With SevenNet-l3i5 (machine-learned potential), we obtain for silica (Fddd) (+0.5% [100] uniaxial strain) an E_strained − E_unstrained of 0.137 meV/atom and a uniaxial stress σ (positive in tension) of 0.630 GPa. Calculations on ordered PtGe₀.₁₂₅Si₀.₈₇₅ (Pm) (-3% (100) biaxial strain) with SevenNet-0 (machine-learned potential) yield an E_strained − E_unstrained of 10.54 meV/atom and an avg. in-plane stress (+ = tension) of -3.661 GPa. Calculations on RbCs₅Br₆ (P2/m) (-2.4% [100] uniaxial strain) with PBE yield an E_strained − E_unstrained of 1.400 meV/atom and a uniaxial stress σ (positive in tension) of -0.438 GPa. With MACE-MPA-0 (machine-learned potential), we obtain for FeB-type TiSi (Pnma) (+2% uniaxial strain along [001], other dimensions held) an E_strained − E_unstrained of 4.827 meV/atom and a uniaxial stress σ (positive in tension) of 5.172 GPa.